| Formula | Symmetry | Method | Result |
|---|---|---|---|
| SrPt6Au6 | Immm | r²SCAN | bare plasma frequency ωpl 4.36 eV; √⟨v_F²⟩ 5.04 ×10⁵ m/s; ρλ 14.1 ×10⁻¹⁶ Ω m²; minimum plasma frequency 4.14 eV; maximum plasma energy ħω_p 4.52 eV; ρ0λ along the best axis 13.2 ×10⁻¹⁶ Ω m² |
| Fe2NbZr | Fm-3m | r²SCAN | bare plasma frequency ωpl 3.91 eV; √⟨v_F²⟩ 3.50 ×10⁵ m/s; ρλ 11.9 ×10⁻¹⁶ Ω m² |
| MgLa3Sr3Te8 | R-3m | r2SCAN+rVV10 | bare plasma frequency ωpl 2.02 eV; √⟨v_F²⟩ 4.51 ×10⁵ m/s; ρλ 54.7 ×10⁻¹⁶ Ω m²; minimum plasma frequency 2.01 eV; maximum plasma energy ħω_p 2.02 eV; ρ0λ along the best axis 54.4 ×10⁻¹⁶ Ω m² |
| Ir6Ru2Ni | C2/m | r²SCAN | bare plasma frequency ωpl 5.21 eV; √⟨v_F²⟩ 3.99 ×10⁵ m/s; ρλ 7.99 ×10⁻¹⁶ Ω m²; minimum plasma frequency 4.87 eV; maximum plasma energy ħω_p 5.37 eV; ρ0λ along the best axis 7.38 ×10⁻¹⁶ Ω m² |
| Mg23La6 | Fm-3m | r²SCAN | bare plasma frequency ωpl 2.02 eV; √⟨v_F²⟩ 2.29 ×10⁵ m/s; ρλ 30.8 ×10⁻¹⁶ Ω m² |
| ScCu2Al2 | I4/mmm | r²SCAN | bare plasma frequency ωpl 5.60 eV; √⟨v_F²⟩ 6.56 ×10⁵ m/s; ρλ 10.7 ×10⁻¹⁶ Ω m²; minimum plasma frequency 4.86 eV; maximum plasma energy ħω_p 5.93 eV; ρ0λ along the best axis 9.49 ×10⁻¹⁶ Ω m² |
| CuPdCaP2 | I-4m2 | r²SCAN | bare plasma frequency ωpl 4.53 eV; √⟨v_F²⟩ 7.86 ×10⁵ m/s; ρλ 18.8 ×10⁻¹⁶ Ω m²; minimum plasma frequency 4.45 eV; maximum plasma energy ħω_p 4.70 eV; ρ0λ along the best axis 17.8 ×10⁻¹⁶ Ω m² |
| Rh7Zr3Si4 | C2/m | r²SCAN | bare plasma frequency ωpl 2.59 eV; √⟨v_F²⟩ 2.87 ×10⁵ m/s; ρλ 23.8 ×10⁻¹⁶ Ω m²; minimum plasma frequency 2.22 eV; maximum plasma energy ħω_p 2.90 eV; ρ0λ along the best axis 19.3 ×10⁻¹⁶ Ω m² |
| La4O | Pm-3m | r2SCAN+rVV10 | bare plasma frequency ωpl 4.76 eV; √⟨v_F²⟩ 4.75 ×10⁵ m/s; ρλ 11.1 ×10⁻¹⁶ Ω m²; transport spin polarization Pt -2 % |
| GaFeSrP | P4/nmm | r²SCAN | bare plasma frequency ωpl 4.69 eV; √⟨v_F²⟩ 6.20 ×10⁵ m/s; ρλ 17.4 ×10⁻¹⁶ Ω m²; minimum plasma frequency 1.02 eV; maximum plasma energy ħω_p 5.70 eV; ρ0λ along the best axis 12.0 ×10⁻¹⁶ Ω m² |
| Rh2CoZr3 | Cmmm | r²SCAN | bare plasma frequency ωpl 3.91 eV; √⟨v_F²⟩ 4.03 ×10⁵ m/s; ρλ 14.2 ×10⁻¹⁶ Ω m²; minimum plasma frequency 3.43 eV; maximum plasma energy ħω_p 4.28 eV; ρ0λ along the best axis 12.3 ×10⁻¹⁶ Ω m² |
| Sr2MgAu7 | P-4m2 | r²SCAN | bare plasma frequency ωpl 4.24 eV; √⟨v_F²⟩ 5.77 ×10⁵ m/s; ρλ 18.5 ×10⁻¹⁶ Ω m²; minimum plasma frequency 4.12 eV; maximum plasma energy ħω_p 4.46 eV; ρ0λ along the best axis 15.7 ×10⁻¹⁶ Ω m² |